{"formula": "Br2 Hg1 I2 Zr2", "sg": "C2/m", "xc": "LDA", "remark": "doubtful: it relaxed to a cell whose proportions differ from the given one's by over 8%", "formation energy [eV/atom]": -1.28}
{"formula": "Cu1 Hf1 Ti1", "sg": "P4/mmm", "xc": "PBEsol", "remark": "without LO-TO splitting", "highest zone-center phonon frequency [cm-1]": 259}
{"formula": "Mg1 Pb2 Se4 Sn1", "sg": "P2/m", "case": "same cell size and shape as Pb2CdSnSe4", "xc": "PBEsol", "lowest optical phonon at the zone centre (negative if imaginary) [cm⁻¹]": 37.27}
{"formula": "Br2 Ni1 Se6", "sg": "P-1", "xc": "r2SCAN+rVV10", "volume [Å³/atom]": 26.0}
{"formula": "As2 Co2 La1", "sg": "Fmmm", "xc": "PBEsol+SOC", "density of states within about 0.4 eV of the Fermi level [states/eV per atom]": 0.732, "largest spin moment on one atom [μB]": 0.808, "largest orbital moment on one atom, in size [μB]": 0.056}
{"formula": "C1 Ge4 Sn1", "sg": "I-4m2", "xc": "PBEsol", "volume [Å³/atom]": 20.4}
{"formula": "Cd1 Sn1 Sr1", "sg": "P63mc", "xc": "HSE06", "elastic constant C33 [GPa]": 48.43, "elastic constant C44 [GPa]": 38.24, "Poisson's ratio (Hill average)": 0.198, "longitudinal speed of sound in a polycrystal [km/s]": 3.648, "transverse speed of sound in a polycrystal [km/s]": 2.238, "elastic Debye temperature [K]": 238.6}
{"formula": "Al1 Mg1", "sg": "P4/mmm", "xc": "rSCAN", "volume [Å³/atom]": 18.9}
{"formula": "Cu1 Ge3 Ni1 O8", "sg": "Cm", "xc": "SOGGA", "net magnetic moment [μB/atom]": 0.23}
{"formula": "Au2 Cu1 Fr1 Te2", "sg": "C2/m", "xc": "PBEsol", "remark": "doubtful: two programs disagree under PBEsol", "mean electronic relative permittivity": 9.444, "long-wavelength refractive index (mean over directions)": 3.073}
{"formula": "Br2 S1 Sr2", "sg": "C2/m", "xc": "r2SCAN+D3(BJ)", "volume [Å³/atom]": 32.5}
{"formula": "Ag5 Zn1", "sg": "P-6m2", "xc": "PET-MAD-S 1.6 (machine-learned potential)", "lowest optical phonon at the zone centre (negative if imaginary) [cm⁻¹]": 36.48}